At the r²SCAN+rVV10 level, monoclinic P2 S7 (P21/c, #14) shows a shear elastic modulus of 7 GPa and a Young's modulus (Y) of 17 GPa.
According to r²SCAN+rVV10, La2ZnNiS6 (P21/c) has a maximum local magnetic moment of 0.76 μB, a magnetisation μ0M of 0.00 T and an energy advantage of parallel spin alignment over the best alternative arrangement of -17 meV per magnetic atom.
At the PBEsol+DMFT at 600 K with a fixed double counting level, tetragonal Co1 Hf4 Pd5 Sn4 (P-42m, #111) (double counting: fixed, bands: pbesol, kelvin: 600) shows a proportion of states on the magnetic ions at the poorer edge of the DMFT band gap, defined as 0 if the gap is absent or set by a broad band of 0.00 %.
Measurements on BiNbO4 (phase not stated) find a density of 7.297 g/cm³ (from XRD lattice parameters). At the SCAN level, BiNbO4 (P21) shows a ρ_calc of 5.41 g/cm³.
At the DFT-r2SCAN level, La2NiInO6 (P21/c) (remark: the magnetic order is undecided) shows a maximum local magnetic moment of 0.92 μB, a magnetisation μ0M of 0.09 T and an energy advantage of parallel spin alignment over the best alternative arrangement of 0.0 meV per magnetic atom.
At the DFT-r2SCAN level, tetragonal Ba3 N6 Ti2 V1 (P4/nmm, #129) shows a net magnetization of 0.00 μB/atom.
According to DFT-HSE06, wurtzite beryllium monosulfide (P63mc, #186) has a calculated minimum direct band gap of 6.22 eV.
At the r²SCAN+rVV10 level, orthorhombic C1 F1 Ga1 O3 (Pnnm, #58) shows a calculated band gap Eg of 5.20 eV.